DFT results

- Ga2AgAsTe2 in No. 119: PET-OMAD-S+D3(BJ) (machine-learned potential) B_0 57 GPa
- RhLaSiN in No. 129, neutral Si on the Rh site (Si_Rh), 32-atom cell, from the pure elements: DFT (PBEsol) defect formation enthalpy ΔH_f 1.8 eV
- ordered SiS0.5Se1.5 in No. 8, Sb on the Si site (Sb_Si), 25% Sb: r2SCAN+D3(BJ) net spin magnetization integrated over the cell 1 μ_B, largest single-site spin moment (m_max) 0.218 μ_B
- Zr3Si5C8 in No. 156, As on the C site (As_C) (site 5 of 8), 1 in 24: DFT (r2SCAN) cell parameter a 3.277 Å, cell parameter along the c axis 22.17 Å, doped-site bond distance d_avg, averaged over the 3 nearest neighbours 2.356 Å, change in average atomic volume 2.786 %
- CuAg7 in No. 123: hybrid DFT (HSE06) density of states within about 0.2 eV of the Fermi energy 0.238 states/eV per atom
- Mo3Ti3Ge2Si(10-10) slab in No. 189, 6.0 Å film: DFT (LDA) density of states within about 0.2 eV of the Fermi energy 0.999 states/eV per atom
- RaSnF6 in R-3, (11-20) surface, 11.3 Å film: DFT (PBEsol) γ_surf 0.2 J/m^2
- Co4B6O13 in No. 217, Cu on the Co site (Cu_Co), 1 in 8: DFT (PBEsol) (remark: not the ground state) calculated widest DOS gap near the Fermi level E_F 0.301 eV, calculated energy gap between occupied and unoccupied states 0.000 eV
- GaAl5 in P-6m2: PET-OMAD-S (machine-learned potential) ΔE_f 0.0 eV per atom
- BiRaO2I in No. 15, F on the O site (F_O), 1 in 12: hybrid DFT (HSE06) (remark: doubtful: a label or description may not fit the structure that was computed) doped-site bond distance d_avg, averaged over the 2 nearest neighbours 2.511 Å
- Ca2LaY in P4mm: PET-OMat-S (machine-learned potential) lowest optical-branch frequency at the BZ center (negative for an imaginary mode) 73.90 1/cm
- AlZnNO in No. 29, As on the N site (As_N), 1 in 8: DFT (r2SCAN) ΔE_sub 3.9 eV
- MnCs2Br6(110) slab in No. 225, 11.2 Å film: PBEsol+DMFT largest persistent d-electron local moment in the paramagnet 3.441 μ_B, maximum instantaneous local moment of a d shell 3.640 μ_B
- Ta5W2CN6 in P3m1, O substituting for N (site 3 of 6), 4.17% O: DFT (r2SCAN) cell parameter a 2.936 Å, cell parameter along the c axis 20.08 Å, doped-site bond distance d_avg, averaged over the 6 nearest neighbours 2.263 Å, change in average atomic volume 0.095 %
- Ga7P3As3Sb in No. 44, Si on the As site (Si_As) (site 2 of 3), 1 in 6: PBEsol+D3(BJ) calculated widest DOS gap near the Fermi level E_F 0.488 eV, calculated energy gap between occupied and unoccupied states 0.000 eV
- ordered CdS0.375Se0.625 in No. 156, neutral Cd vacancy defect (Vac_Cd) (site 1 of 8), 48-atom cell: DFT (r2SCAN) (remark: doubtful: the moment doesn't fit the electron count, so bands are partly filled on this k-mesh) calculated widest DOS gap near the Fermi level E_F 1.017 eV, calculated energy gap between occupied and unoccupied states 0.000 eV
- TaS2 in R-3m, V substituting for Ta, 1 in 8: rVV10 cell parameter a 3.409 Å, cell parameter along the c axis 35.89 Å, doped-site bond distance d_avg, averaged over the 6 nearest neighbours 2.447 Å, change in average atomic volume -0.595 %
- Al5P4Sb in Cm, (010) surface, 7.9 Å film: HSE12s electron affinity χ 4.2 eV
- Ba3Au2Zn2P4 in P-3m1, Hg substituting for Zn, 1 in 8: DFT (PBEsol) ΔE_sub 0.5 eV
- chalcopyrite CuBSe2, Pd on the Cu site (Pd_Cu), 10% Pd: r2SCAN+D3(BJ) net spin magnetization integrated over the cell 1 μ_B, largest single-site spin moment (m_max) 0.417 μ_B
- Li2HgBr4 in I-4: r2SCAN+SOC volume 29 Å³/atom
- Pt2MoSe2S3Te in No. 1: rev-vdW-DF2 ΔE_f -0.4 eV per atom
- Bi2Se3O10 in No. 15, Ni on the Se site (Ni_Se) (3-fold site), 1 in 6: DFT (PBEsol) net spin magnetization integrated over the cell 4 μ_B, largest single-site spin moment (m_max) 1.816 μ_B
- Sn2CuAu8 in No. 71, neutral C interstitial (C_i), 33-atom cell, from the pure elements: hybrid DFT (HSE06) (remark: doubtful: it includes the strain energy of another functional's geometry) defect formation enthalpy ΔH_f 3.9 eV
- InPt6Nb in No. 123, neutral In vacancy defect (Vac_In), 32-atom cell, from the pure elements: SevenNet-l3i5 (machine-learned potential) defect formation enthalpy ΔH_f 2.1 eV
- GaCuSeTe in No. 24: DFT (PBEsol) volume 24 Å³/atom
- Hf3MoRu2 in P4/mmm: DFT (PBEsol) B_0 199 GPa
- RaO (radium oxide) in No. 194, (11-20) slab, 11.6 Å film: r2SCAN+SOC electron affinity χ 0.7 eV
- NbMoWPt2Si6 in Cm: DFT (PBEsol) B_0 202 GPa
- Zr3RuAl3Ge2 in P31m: PBEsol+DMFT largest persistent d-electron local moment in the paramagnet 0.000 μ_B, maximum instantaneous local moment of a d shell 1.424 μ_B
- Ag4Au(101) slab in No. 139, 8.5 Å film: r2SCAN+SOC (remark: doubtful: it includes the strain energy of another functional's geometry) γ_surf 1.1 J/m^2
- TaCs2Br6(110) slab in No. 225, 3.8 Å film: DFT (r2SCAN) density of states within about 0.2 eV of the Fermi energy 1.493 states/eV per atom